First-principles data

A15 Nb3Rh, Sb dopant on a Rh site, 1 in 8; PET-MAD-S 1.6 (machine-learned potential); ΔE_sub: 0.05 eV
YCuAs2 (space group C2/m), Sb substituting for As (4-fold site), 1 in 16; DFT-HSE06 (remark: doubtful: the cell isn't fully relaxed); ΔE_sub: 0.62 eV
Ga6N3P2As (space group C222), Se dopant on a P site, 1 in 4; MACE-MPA-0 (machine-learned potential); ΔE_sub: -0.19 eV
Ba2Mg6Ga3 (space group P31m), Pb dopant on a Ga site, 1 in 9; DFT-HSE06 (remark: doubtful: it includes the strain energy of another functional's geometry); ΔE_sub: -0.55 eV
Sc3RuAl3Sn2 (space group P-62m), Hf substituting for Sc, 1 in 9; DFT-PBEsol; ΔE_sub: 0.53 eV
L12 FePt3 (space group Pm-3m), Rh dopant on a Fe site, 1 in 8; DFT-PBEsol (remark: not the ground state); ΔE_sub: 0.47 eV
Ba2SrCa (space group F-43m), Cd substituting for Ca, 1 in 8; PET-OMat-S (machine-learned potential); ΔE_sub: -0.08 eV
Sn2S3Se, Bi dopant on a Se site in a sheet, 1 in 6; PET-OMat-S (machine-learned potential); ΔE_sub: 1.72 eV
CaLaPd5P2 (space group P4/mmm), Sr dopant on a La site, 1 in 4; DFT-r2SCAN; ΔE_sub: 0.81 eV
Y3In3TiS8 (space group R-3m), Se dopant on a S site (5-fold site), 1 in 16; SOGGA11; ΔE_sub: 0.10 eV
WO2 (space group Fm-3m), In dopant on a W site, 1 in 8; DFT-r2SCAN; ΔE_sub: -2.09 eV
ZnSb2Te (space group R3m), Se dopant on a Te site, 1 in 7; HSE06+D3(BJ); ΔE_sub: -0.47 eV
Zr3TiWSi3 (space group P-6c2), Hf dopant on a Zr site, 1 in 12; DFT-HSE06; ΔE_sub: 0.13 eV
In3Ga2AsSb4 (space group P1), Si dopant on an In site (next to 1 As and 3 Sb), 1 in 9; DFT-PBEsol (remark: doubtful); ΔE_sub: 0.98 eV
Ti3AuN (space group Cmcm), P dopant on a N site, 1 in 6; DFT-PBEsol; ΔE_sub: 2.75 eV
K2B2ZrO6 (space group R-3m), Sr dopant on a K site, 1 in 8; DFT-r2SCAN; ΔE_sub: 0.17 eV